DFT results

non-crystalline In–Ga–Zn oxide with [In]:[Ga]:[Zn] = 3:1:1, O atom (bonded to 2 In and 1 Ga; 3.24 Å from the defect) at an O vacancy (charge +2; the missing O was bonded to 4 In; nearest metals In at 2.2 Å, In at 2.4 Å, In at 2.5 Å, In at 2.8 Å and Zn at 3.3 Å) by DFT-r2SCAN (remark: such values missed their lab check; a learned potential made the glass; includes a lasting rearrangement of the glass) → C_Q (e²qQ/h) of ¹⁷O 3.63 MHz, electric field gradient asymmetry parameter 0.55
amorphous InGaZnO4 with 6.9 OH per nm², band of the bend of OH bonded to Ga and In (the higher in wavenumber of 2 such; one mode per cell) at the reacting site after the step O-H* + TiCl4 → O-TiCl3* + HCl, 1.2 nm² cell by DFT-PBEsol (remark: such values missed their lab check in r2SCAN+rVV10; one small patch, and a learned potential made the glass; the product may have lower forms) → harmonic vibrational frequency 1004 cm⁻¹
cubic Y2O3 [Ia-3], Zr replacing Y, Y site with O coordination number 6 and average bond distance 2.28 Å, supercell moment 0 μB for charge +1, 1 μB for charge 0, metastable atomic arrangement for charge +1 by DFT-r2SCAN (remark: the host also self-traps holes; such energies were too low in their lab check) → vertical transition energy for radiative hole capture, initial charge state 0 3.06 eV
the gas-phase dissociation NbCl5(SMe2) → NbCl4(SMe2) + Cl by PBE0-D3(BJ)//ωB97X-D3(BJ) (remark: not checked against measurements) → bond dissociation energy D_0 2.85 eV
α-phase Al2O3(0001), bare before modification, O replaced by 2 Cl, 2.9 per nm², recoil ejection of Cl from the surface, PKA: Cl with 2 Cl–Al bonds to the surface, depth from topmost atom: 0.24 Å, direction: outward normal, cell: 1.37 nm², temperature: 0 K by r2SCAN molecular dynamics (remark: not checked against measurements; the fragment may still share charge with the slab where its flight was stopped) → recoil ejection threshold 7.69 eV, Eth(recoil)/E_removal(frozen atoms) 1.35
the reaction CH2CCH* → CH2C* + CH* on Al/Ru-terminated RuAl(110) by rev-vdW-DF2 (remark: this method missed its lab check) → activation energy from the adsorbed reactant 0.94 eV
Si (001) (2×1 phase, H-capped elsewhere), band of the scissor of GeH2 bonded to Ge and Si (one mode per cell) at the reacting site after the step Ge2H6(g) → Ge2H5* + H* (at the two atoms of one dimer (bare Si and bare Si)), 2.4 nm² per periodic cell by DFT-PBEsol (remark: not checked against measurements; the product may have lower forms) → IR intensity per cell from the dynamic dipole normal to the surface 14 km/mol
m-HfO2, F-S pair (F_O–S_O), charge 0, spin 1/2, on the O site with 3 Hf at a mean 2.08 Å and the O site with 3 Hf at a mean 2.08 Å, about C1 symmetry, nucleus: S with 4 Hf at 2.40 to 3.03 Å, 1 F at 2.63 Å and 2 O at 2.73 to 2.75 Å, part of the defect, 2.4 Å from the atom with the most spin by r2SCAN on HSE06 geometries (remark: this charge is never the stable one) → CQ(³³S) -6.92 MHz, ∫(ρ↑ − ρ↓) dV over the atom's Voronoi cell 0.018 electrons